Crystal, System, Theory, Remark, Combined adsorption energy E_ads of both molecules in the pre-reaction complex (negative if favourable) [eV]
hydroxylated (101) face of α-cristobalite (SiO2) bearing 4.9 Q³ silanols per nm², "etch step (*O)SiF3 + HCl(g) + H2O(g) → *OH + H2O(g) + SiClF3(g) (HCl breaking the last Si-O back bond, with H2O as the proton's relay; once the site has reacted with 2 HF), A_cell = 1.63 nm²", RPBE//r2SCAN+rVV10, not checked against measurements; a proton is already shared or passed in the adsorbed state, -0.25
β-Si3N4(0001) surface with 6.0 NH2 groups and 6.0 NH groups per nm², "etch step (*N)2(*NH)Si(OCH3) + HF(g) + H2O(g) → (*N)2(*NH)SiF + CH3OH(g) + H2O(g) (HF replacing OCH3, with H2O as the proton's relay), A_cell = 1.50 nm²", HSE06-D3(BJ)//r2SCAN+rVV10, not checked against measurements; a proton is already shared or passed in the adsorbed state, -1.32